DFT results

When the reaction Rh(EtCp)(chd)* → Rh(chd)* + (EtCp)* on Rh(211) precovered with 7.3 CO per nm² (1.78 nm² cell, chd: 1,3-cyclohexadiene) is calculated with rev-vdW-DF2 (remark: the barrier may be far too high, as the path may not begin at the reactant's lowest pose; a lower path may have been missed), the Rh-C distance in the transition state (breaking bond) is 3.32 Å, the magnitude of the transition state's imaginary frequency (rigid slab) is 56 cm-1, the net Bader charge on the adsorbate in the transition state is 0.60 e and the zero-point correction to the forward barrier is -0.04 eV.